According to r2SCAN, GeSSe in C2 has a cell volume per atom of 21.3 Å^3/atom.